First-principles data

ZrAuCu2Ni2 (space group Imm2, orthorhombic)
functional: r2SCAN meta-GGA
energy of mixing from ZrAuCu4 and ZrAuNi4 in the F-43m structure: 6.298 meV/atom

ZrAuCu3Ni (space group R3m, rhombohedral)
functional: DFT (PBEsol)
energy of mixing from ZrAuCu4 and ZrAuNi4 in the F-43m structure: -0.049 meV/atom